DFT results

1. SrBi2HfSO5 (space group P1, #1): MACE-MPA-0 (machine-learned potential) formation energy from the elements -2.19 eV atom⁻¹
2. AgCuNiSn (space group P2_1/m, #11): vdW-DF2 (remark: doubtful: it includes the strain energy of another functional's geometry) formation energy from the elements 0.22 eV atom⁻¹
3. Hf2ZrTiSe8 (space group P2, #3): SevenNet-0 (machine-learned potential) (remark: doubtful: it includes the strain energy of another functional's geometry) formation energy from the elements -1.28 eV atom⁻¹
4. TiCoNiZn (space group I-4m2, #119): HSE06 (remark: doubtful: it includes the strain energy of another functional's geometry) formation energy from the elements -0.23 eV atom⁻¹